First-principles data

Formula	Symmetry	Case	Method	Result
Sb2Te3	-	sheet, +3% biaxial strain in its plane	DFT-PBE	IP 5.29 eV
Hg4Se3Te	P3m1	-	Stillinger-Weber (force field)	volume 29.5 A^3/atom
zinc blende SnGe	-	-	LAK	formation enthalpy 0.03 eV atom⁻¹
FeCoPt2B4	Pm	-	DFT (LDA)	formation enthalpy -0.25 eV atom⁻¹